formula, case, functional, calculated E_LUMO − E_HOMO of the thin slab before the step (surface states counted) [eV], top of the slab's occupied states referenced to vacuum before the step [eV], lowest unoccupied orbital energy of the unreacted slab on the vacuum scale [eV], calculated thin-slab band gap including surface states at the transition state [eV], calculated electronic gap of the thin slab model with its surface states following the reaction and release of any volatile product [eV], ε_HOMO of the product slab relative to the vacuum level after removal of any volatile product [eV]
"SiO₂(101) (α-cristobalite, 4.9 single silanols/nm²)", "reaction O-Si(SiCl3)Cl2* + H2 → O-SiH(SiCl3)Cl* + HCl (co-reactant's ligand exchange; following O-H* + Si2Cl6 → O-Si(SiCl3)Cl2* + HCl; the grafted Si is bonded to one O of the surface; SiCl3 = trichlorosilyl), 1.63 nm² cell", HSE06-D3(BJ)//r2SCAN+rVV10, 6.80, -8.33, -1.53, 5.54, 6.45, -7.99